DFT results

[r2SCAN with a full core hole] amorphous InGaZnO4, hydroxyl's O at interstitial H (charge +1) (remark: such values missed their lab check; a learned potential made the glass; some sites aren't minima in HSE06; some sites include a lasting rearrangement of the glass): site-averaged O K-edge onset shift ΔE_onset for O bonded to 1 Ga and 1 Zn (4 sites, relative to the same atom in the defect-free cell) = 1.73 eV, site-averaged O K-edge onset shift ΔE_onset for O bonded to 1 Ga and 2 Zn (7 sites, relative to the same atom in the defect-free cell) = 2.01 eV, site-averaged O K-edge onset shift ΔE_onset for O bonded to 2 In and 1 Ga (6 sites, relative to the same atom in the defect-free cell) = 2.02 eV, site-averaged O K-edge onset shift ΔE_onset for O bonded to 2 In and 1 Zn (4 sites, relative to the same atom in the defect-free cell) = 1.87 eV, shift of the onset of the O K-edge absorption (relative to the same atom without the defect, mean over the 3 sites where it's bonded to 3 In) = 2.13 eV, site-averaged O K-edge onset shift ΔE_onset for O bonded to 1 In and 1 Ga (8 sites, relative to the same atom in the defect-free cell) = 1.86 eV
[LAK with a full core hole on r2SCAN geometries] amorphous In-Ga-Zn oxide (In:Ga:Zn = 4:2:3), O atom (neighbours Zn at 1.93 Å (which has 4 O), Zn at 2.06 Å (4 O), Zn at 2.07 Å (4 O), In at 2.18 Å (5 O); 2.58 Å from the defect) at an O vacancy (charge +2; the missing O was bonded to 2 In and 2 Zn; nearest metals In at 2.2 Å, Zn at 2.3 Å, Zn at 2.4 Å, In at 2.5 Å and In at 3.4 Å) (remark: such values missed their lab check; a learned potential made the glass): O K-edge XANES onset shift (same atom, with defect minus without) = 0.12 eV, defect-induced shift of the same atom's O K-edge absorption centroid = 0.00 eV
[r2SCAN with a full core hole] amorphous In2O3, O atom (neighbours In at 2.16 Å (which has 5 O), In at 2.20 Å (5 O), In at 2.22 Å (5 O), In at 2.28 Å (6 O); 2.6 Å from the defect) at an O vacancy (charge +2; the missing O was bonded to 3 In; nearest metals In at 2.2 Å, In at 2.6 Å, In at 2.7 Å, In at 3.4 Å and In at 3.7 Å) (remark: such values missed their lab check; a learned potential made the glass; includes a lasting rearrangement of the glass): O K-edge XANES onset shift (same atom, with defect minus without) = -0.49 eV, defect-induced shift of the same atom's O K-edge absorption centroid = 0.34 eV
[LAK with a full core hole on r2SCAN geometries] amorphous oxide with a metal composition of In:Ga:Zn = 4:1:1, O atom (neighbours In at 2.05 Å (which has 5 O), In at 2.07 Å (5 O), In at 2.14 Å (4 O); 2.44 Å from the defect) at an O vacancy (charge 0; the missing O was bonded to 4 In; nearest metals In at 1.6 Å, In at 2.0 Å, In at 2.2 Å, In at 2.6 Å and Ga at 3.7 Å) (remark: such values missed their lab check; a learned potential made the glass; it may ionize in a larger cell): O K-edge XANES onset shift (same atom, with defect minus without) = -0.19 eV, defect-induced shift of the same atom's O K-edge absorption centroid = -0.19 eV
[r2SCAN with half a core hole] amorphous In-Ga-Zn oxide (In:Ga:Zn = 2:1:1), O atom (neighbours Zn at 1.87 Å (which has 4 O), In at 2.16 Å (6 O), In at 2.25 Å (5 O), In at 2.26 Å (5 O); 2.75 Å from the defect) at an O vacancy (charge +2; the missing O was bonded to 3 In and 1 Zn; nearest metals In at 2.2 Å, In at 2.2 Å, In at 2.4 Å, Zn at 2.9 Å and In at 3.6 Å) (remark: such values missed their lab check; a learned potential made the glass; includes a lasting rearrangement of the glass): O K-edge XANES onset shift (same atom, with defect minus without) = 0.10 eV, defect-induced shift of the same atom's O K-edge absorption centroid = 0.21 eV
[r2SCAN with half a core hole] amorphous oxide with a metal composition of In:Ga:Zn = 2:1:2, O atom (neighbours Ga at 1.81 Å (which has 4 O), In at 2.01 Å (4 O), Zn at 2.02 Å (4 O); 1.88 Å from the defect) at an O vacancy (charge +2; the missing O was bonded to 2 In, 1 Ga and 1 Zn; nearest metals Ga at 2.1 Å, Zn at 2.4 Å, In at 2.4 Å, In at 2.6 Å and Ga at 3.2 Å) (remark: such values missed their lab check; a learned potential made the glass): O K-edge XANES onset shift (same atom, with defect minus without) = 0.22 eV, defect-induced shift of the same atom's O K-edge absorption centroid = 0.11 eV
[r2SCAN with a full core hole] amorphous In-Zn mixed oxide with a molar In-to-Zn ratio of 1:3, O atom (of a hydroxyl; neighbours Zn at 2.05 Å (which has 4 O), Zn at 2.06 Å (4 O), Zn at 2.08 Å (5 O); H at 0.985 Å; 0.98 Å from the defect) at interstitial H (charge +1; as a hydroxyl; nearest metals Zn at 2.5 Å, Zn at 2.5 Å, Zn at 2.6 Å, Zn at 2.6 Å and Zn at 2.6 Å) (remark: such values missed their lab check; a learned potential made the glass; includes a lasting rearrangement of the glass): O K-edge XANES onset shift (same atom, with defect minus without) = 1.54 eV, defect-induced shift of the same atom's O K-edge absorption centroid = 0.99 eV
[r2SCAN with a full core hole] amorphous oxide with a metal composition of In:Ga:Zn = 10:1:1, O atom (neighbours In at 2.08 Å (which has 6 O), In at 2.18 Å (6 O), In at 2.26 Å (6 O), In at 2.63 Å (5 O); 2.6 Å from the defect) at an O vacancy (charge 0; the missing O was bonded to 2 In and 1 Zn; nearest metals In at 1.7 Å, In at 1.9 Å, Zn at 2.1 Å, In at 3.4 Å and In at 3.5 Å) (remark: such values missed their lab check; a learned potential made the glass; it may ionize in a larger cell): O K-edge XANES onset shift (same atom, with defect minus without) = -0.18 eV, defect-induced shift of the same atom's O K-edge absorption centroid = -0.09 eV
[r2SCAN with half a core hole] amorphous In-Ga oxide (In:Ga = 1:1), O atom (neighbours Ga at 1.83 Å (which has 4 O), In at 2.14 Å (4 O), In at 2.17 Å (6 O); 2.18 Å from the defect) at an O vacancy (charge +2; the missing O was bonded to 1 In and 2 Ga; nearest metals Ga at 2.3 Å, Ga at 2.3 Å, Ga at 2.6 Å, Ga at 2.8 Å and In at 3.1 Å) (remark: such values missed their lab check; a learned potential made the glass): O K-edge XANES onset shift (same atom, with defect minus without) = -0.17 eV, defect-induced shift of the same atom's O K-edge absorption centroid = -0.19 eV
[r2SCAN with a full core hole] amorphous oxide with a metal composition of In:Ga:Zn = 3:1:2, O atom (of a hydroxyl; neighbours In at 2.21 Å (which has 6 O), In at 2.21 Å (5 O), In at 2.21 Å (6 O); H at 0.999 Å; 1.0 Å from the defect) at interstitial H (charge +1; as a hydroxyl; nearest metals Ga at 2.4 Å, In at 2.6 Å, In at 2.6 Å, Zn at 2.7 Å and In at 2.8 Å) (remark: such values missed their lab check; a learned potential made the glass): O K-edge XANES onset shift (same atom, with defect minus without) = 2.16 eV, defect-induced shift of the same atom's O K-edge absorption centroid = 1.17 eV
[r2SCAN with half a core hole] amorphous In-Ga-Zn oxide (In:Ga:Zn = 1:3:6), O atom (neighbours Zn at 1.88 Å (which has 4 O), Zn at 1.94 Å (3 O), In at 2.11 Å (5 O), Zn at 2.41 Å (5 O); 3.21 Å from the defect) at an O vacancy (charge 0; the missing O was bonded to 1 Ga and 3 Zn; nearest metals Zn at 1.5 Å, Zn at 1.6 Å, Zn at 1.9 Å, Ga at 2.6 Å and Zn at 3.1 Å) (remark: such values missed their lab check; a learned potential made the glass; includes a lasting rearrangement of the glass): O K-edge XANES onset shift (same atom, with defect minus without) = -0.87 eV, defect-induced shift of the same atom's O K-edge absorption centroid = -0.11 eV
[r2SCAN with a full core hole] amorphous oxide with a metal composition of In:Ga:Zn = 1:3:2, O atom (neighbours Ga at 1.82 Å (which has 4 O), Zn at 1.87 Å (4 O), Ga at 1.88 Å (3 O); 3.06 Å from the defect) at an O vacancy (charge 0; the missing O was bonded to 3 Ga; nearest metals Ga at 1.4 Å, Ga at 1.7 Å, Ga at 1.9 Å, Zn at 3.5 Å and Zn at 3.5 Å) (remark: such values missed their lab check; a learned potential made the glass): O K-edge XANES onset shift (same atom, with defect minus without) = -0.54 eV, defect-induced shift of the same atom's O K-edge absorption centroid = 0.10 eV
[LAK with a full core hole on r2SCAN geometries] Ga₂O₃ (amorphous), O atom (neighbours Ga at 1.76 Å (which has 4 O), Ga at 1.84 Å (4 O), Ga at 2.31 Å (5 O); 2.77 Å from the defect) at an O vacancy (charge +2; the missing O was bonded to 3 Ga; nearest metals Ga at 2.1 Å, Ga at 2.4 Å, Ga at 3.0 Å, Ga at 3.2 Å and Ga at 3.5 Å) (remark: such values missed their lab check; a learned potential made the glass; the structure isn't a minimum in HSE06; includes a lasting rearrangement of the glass): O K-edge XANES onset shift (same atom, with defect minus without) = -0.04 eV, defect-induced shift of the same atom's O K-edge absorption centroid = 0.14 eV
[LAK with a full core hole on r2SCAN geometries] amorphous In-Ga mixed oxide with a molar In-to-Ga ratio of 3:1, O atom (neighbours Ga at 1.83 Å (which has 4 O), Ga at 1.87 Å (4 O), In at 2.27 Å (6 O); 2.13 Å from the defect) at an O vacancy (charge +2; the missing O was bonded to 1 In and 2 Ga; nearest metals Ga at 2.0 Å, Ga at 2.1 Å, In at 2.2 Å, Ga at 3.2 Å and In at 3.2 Å) (remark: such values missed their lab check; a learned potential made the glass): O K-edge XANES onset shift (same atom, with defect minus without) = 0.10 eV, defect-induced shift of the same atom's O K-edge absorption centroid = 0.06 eV
[r2SCAN with a full core hole] amorphous oxide with a metal composition of In:Ga:Zn = 1:2:1, O atom (neighbours Ga at 1.87 Å (which has 5 O), Zn at 1.92 Å (4 O), In at 2.04 Å (5 O); 2.71 Å from the defect) at an O vacancy (charge 0; the missing O was bonded to 1 In and 2 Ga; nearest metals In at 1.6 Å, Ga at 1.7 Å, Ga at 2.1 Å, Ga at 3.5 Å and Ga at 3.7 Å) (remark: such values missed their lab check; a learned potential made the glass): O K-edge XANES onset shift (same atom, with defect minus without) = -0.77 eV, defect-induced shift of the same atom's O K-edge absorption centroid = 0.75 eV
[LAK with a full core hole on r2SCAN geometries] amorphous oxide with a metal composition of In:Ga:Zn = 1:1:4, O atom (of a hydroxyl; neighbours Zn at 1.96 Å (which has 4 O), Zn at 2.01 Å (4 O), In at 2.36 Å (5 O); H at 0.980 Å; 0.98 Å from the defect) at interstitial H (charge +1; as a hydroxyl; nearest metals Zn at 2.3 Å, Zn at 2.4 Å, Zn at 2.5 Å, Zn at 2.6 Å and In at 2.7 Å) (remark: such values missed their lab check; a learned potential made the glass): O K-edge XANES onset shift (same atom, with defect minus without) = 2.50 eV, defect-induced shift of the same atom's O K-edge absorption centroid = 0.90 eV
[r2SCAN with half a core hole] amorphous oxide with a metal composition of In:Ga:Zn = 5:1:6, O atom (neighbours Zn at 2.06 Å (which has 4 O), In at 2.09 Å (4 O), In at 2.12 Å (5 O); 2.04 Å from the defect) at an O vacancy (charge +2; the missing O was bonded to 4 In; nearest metals In at 1.8 Å, In at 2.2 Å, In at 2.2 Å, In at 2.8 Å and In at 3.6 Å) (remark: such values missed their lab check; a learned potential made the glass; includes a lasting rearrangement of the glass): O K-edge XANES onset shift (same atom, with defect minus without) = -0.95 eV, defect-induced shift of the same atom's O K-edge absorption centroid = -0.54 eV
[r2SCAN with half a core hole] amorphous In-Zn mixed oxide with a molar In-to-Zn ratio of 1:1, O atom (of a hydroxyl; neighbours In at 2.15 Å (which has 6 O), In at 2.18 Å (6 O), In at 2.54 Å (6 O); H at 0.993 Å; 0.99 Å from the defect) at interstitial H (charge +1; as a hydroxyl; nearest metals In at 2.6 Å, Zn at 2.6 Å, In at 2.7 Å, In at 2.9 Å and In at 3.0 Å) (remark: such values missed their lab check; a learned potential made the glass; includes a lasting rearrangement of the glass): O K-edge XANES onset shift (same atom, with defect minus without) = 1.99 eV, defect-induced shift of the same atom's O K-edge absorption centroid = 2.10 eV